Calculated properties

crystal & space group & case & method & remark & result \\
\hline
Cu2MgSn3S8 & R-3m & electrons & r2SCAN with spin–orbit coupling & The undoped crystal's own electrons and holes change the coefficient by 10 μV/K or more up to 10¹⁹ per cm³ at 900 K, and the second set's often at heavier doping and lower temperature too. Those values hang on the gap, and on giving electrons and holes the same relaxation time. r2SCAN usually makes a gap too narrow. HSE06 gives these bands a gap of 1.40 eV & (PF/τ)_max (300 K) 11 ×10¹⁰ W/(m K² s); (PF/τ)_max (600 K) 29 ×10¹⁰ W/(m K² s); (PF/τ)_max (900 K) 49 ×10¹⁰ W/(m K² s) \\
Y6SeO12 & R-3 & holes & r2SCAN with spin–orbit coupling & - & (PF/τ)_max (300 K) 15 ×10¹⁰ W/(m K² s); (PF/τ)_max (600 K) 18 ×10¹⁰ W/(m K² s); (PF/τ)_max (900 K) 17 ×10¹⁰ W/(m K² s) \\
Zr2Ni2InSb & I-42d & holes & r2SCAN with spin–orbit coupling & The undoped crystal's own electrons and holes change the coefficient by 10 μV/K or more up to 10¹⁹ per cm³ at 600 K and up to 10²⁰ at 900 K, and the second set's often at heavier doping and lower temperature too. Those values, of which some even have their sign reversed, hang on the gap, and on giving electrons and holes the same relaxation time. HSE06 gives these bands a gap of 0.58 eV & (PF/τ)_max (300 K) 27 ×10¹⁰ W/(m K² s); (PF/τ)_max (600 K) 46 ×10¹⁰ W/(m K² s); (PF/τ)_max (900 K) 54 ×10¹⁰ W/(m K² s) \\
zinc tin arsenide ZnSnAs$_{2}$ & R3m & holes & r2SCAN with spin–orbit coupling & The undoped crystal's own electrons and holes change the coefficient by 10 μV/K or more up to 10¹⁹ per cm³ at 300 K, up to 10²⁰ at 600 K and up to 10²⁰ at 900 K, and the second set's often at heavier doping and lower temperature too. Those values, of which some even have their sign reversed, hang on the gap, and on giving electrons and holes the same relaxation time. r2SCAN usually makes a gap too narrow. HSE06 gives these bands a gap of 0.04 eV & highest power factor normalised by the relaxation time at room temperature with a Seebeck coefficient of magnitude no less than 100 microvolts per K 6.0 ×10¹⁰ W/(m K² s); highest power factor normalised by the relaxation time at 600 K with a Seebeck coefficient of magnitude no less than 100 microvolts per K 19 ×10¹⁰ W/(m K² s) \\